Computed values

ZrSi₃O₈ (C2) by PBE => electron effective mass 0.73 electron masses
beta-tin nitride by LDA (remark: doubtful: the gap is so narrow that the bands may be inverted) => electron effective mass 0.10 electron masses
InS (indium monosulfide), 2D form by PBEsol+D3(BJ) => electron effective mass 0.23 electron masses
ZnGeH6 (Imma) by GLLB-SC => electron effective mass 0.34 electron masses